TaSiC2 [P63mc]
functional: PBE
remark: without LO-TO splitting
highest optical phonon frequency at Γ: 714 cm⁻¹

NaAg<sub>2</sub>SbS<sub>4</sub> [I-42m]
functional: LDA
remark: without LO-TO splitting
highest optical phonon frequency at Γ: 360 cm⁻¹

Y<sub>2</sub>ScInN<sub>4</sub> [R-3m]
functional: PET-OMAD-S (machine-learned potential)
remark: without LO-TO splitting
highest optical phonon frequency at Γ: 591 cm⁻¹

Ni3GeSi2 [Pmmn]
functional: PBE
remark: without LO-TO splitting
highest optical phonon frequency at Γ: 372 cm⁻¹

LuTiN<sub>2</sub> [P4/mmm]
functional: PBEsol
remark: without LO-TO splitting
highest optical phonon frequency at Γ: 612 cm⁻¹

TiNiSi<sub>2</sub> [Pmmn]
functional: PET-OMat-S (machine-learned potential)
remark: without LO-TO splitting
highest optical phonon frequency at Γ: 408 cm⁻¹

Li<sub>2</sub>Ag<sub>5</sub> [C2/m]
functional: PET-OMAD-S (machine-learned potential)
remark: without LO-TO splitting
highest optical phonon frequency at Γ: 364 cm⁻¹

Ti3CN2 [P-3m1]
functional: SevenNet-0 (machine-learned potential)
remark: without LO-TO splitting
highest optical phonon frequency at Γ: 628 cm⁻¹